Calculated properties

Calculations on the bond scission of adsorbed SiCl₃CH₃ that gives SiCl₂CH₃* and Cl* on iridium (111) with harmonic transition-state theory on rev-vdW-DF2 (remark: this method missed its lab check on barriers) yield a log10 of the forward rate constant in s⁻¹ at 200 °C of 7.1, a log10 of the forward rate constant in s⁻¹ at 300 °C of 8.0, a log10 of the forward rate constant in s⁻¹ at 400 °C of 8.6, a log10 of the reverse rate constant in s⁻¹ at 300 °C, per site at unit coverages of -3.3 and a log₁₀ of the surface reaction probability per collision from the gas phase at 300 °C of -3.9.